First-principles data

With r2SCAN, we obtain for TaVB4 (tantalum vanadium boride) (space group #51) a theoretical band gap of 0.0 eV.
With ωB97X, we obtain for Rb2PbTe2 (rubidium lead telluride) (space group #72) ((001) biaxial strain, ε_∥ = +1.5%, ε_⊥ = 0) a theoretical band gap of 5.4 eV.
With PBEsol0, we obtain for Mg3Cd3Se5Te (space group #156) a theoretical band gap of 1.9 eV.
Calculations on the Ta-V-Ru compound Ta6VRu (space group #139) with WC yield a theoretical band gap of 0.0 eV.
With PBEsol, we obtain for Sn2MnTe4 (tin manganese telluride) (space group #12) (uud spin arrangement) a theoretical band gap of 0.0 eV.
Calculations on LaCoNb2O7Br (space group #123) ((001) in-plane biaxial strain of +1.5%) with AM05 yield a theoretical band gap of 0.0 eV.
With HSE06, we obtain for UPd2Si2 (uranium palladium silicide) (space group #139) a theoretical band gap of 0.0 eV. In the lab, UPd2Si2 (I4/mmm) shows a band gap of 0 eV (ThCr2Si2 type, a metal, no gap).
Calculations on the Ti-Mn compound Ti5Mn3 (space group #123) (using the Zr5Mn3 cell parameters) with r2SCAN (remark: doubtful) yield a theoretical band gap of 0.0 eV.
With PBEsol, we obtain for Mn2Au4Pd3 (space group C2/m) (remark: not the ground state) a theoretical band gap of 0.0 eV.
With HSE06, we obtain for Al3NO7 (space group #160) a theoretical band gap of 4.4 eV.
Calculations on Tl2AsBi (space group #122) with HSE06 yield a theoretical band gap of 0.0 eV.
With DD-r2SCANH, we obtain for NaAu3ZrTe4 (sodium gold zirconium telluride) (space group #111) ((100) in-plane biaxial strain of -1.2%) a theoretical band gap of 1.4 eV.
With r2SCAN+rVV10, we obtain for C5FeO5 (space group C2/c) (+1.2% biaxial strain in the (100) plane) a theoretical band gap of 3.8 eV.
With HSE06, we obtain for KCl3 (potassium chloride) (space group #166) a theoretical band gap of 3.9 eV.
Calculations on TiWNiAl5 (space group P2) (+3% uniaxial strain along [010]) with BEEF-vdW yield a theoretical band gap of 0.0 eV.
With HSE06, we obtain for cubic Nb3Sn ((110) biaxial strain, ε_∥ = -3%, ε_⊥ = 0) a theoretical band gap of 0.0 eV. Experiment gives unstrained Nb3Sn (A15, Pm-3n) a band gap of 0 eV (a metal, no gap).